wurtzite GaN (space group P63mc), Fe on Ga's site next to Sc on Ga's site, charge +1, spin 2, about C1 symmetry / r2SCAN on HSE06 geometries / net spin on all the Fe atoms: 3.51 electrons / net spin on all the Ga atoms: 0.14 electrons / net spin on all the N atoms: 0.34 electrons / net spin on all the Sc atoms: 0.01 electrons
rutile GeO2, iron at the germanium position (FeGe), charge +1, spin 3/2, about D2h symmetry / HSE / net spin on all the Fe atoms: 2.87 electrons / net spin on all the Ge atoms: 0.03 electrons / net spin on all the O atoms: 0.10 electrons